First-principles data

GaNi2Sb (Pmn21) ((001) plane strained biaxially by +1.2%) was studied in DFT-PBE, where its density of states N(E) averaged over approximately EF ± 0.2 eV equals 0.371 states/eV per atom, its strain energy equals 1.491 meV atom⁻¹ and its average in-plane stress (tensile positive) equals 1.520 GPa.
SnNiAg2 (P4/nmm) ((001) plane strained biaxially by -4.5%) was studied in optB86b-vdW, where its density of states N(E) averaged over approximately EF ± 0.2 eV equals 0.519 states/eV per atom.
Within DFT-PBEsol, V3Ni (Pm-3n) is found to have a density of states N(E) averaged over approximately EF ± 0.2 eV of 1.347 states/eV per atom.
Within DFT-r2SCAN, ordered AlP0.25Sb0.75 (Cmmm) is found to have a density of states N(E) averaged over approximately EF ± 0.2 eV of 0.458 states/eV per atom.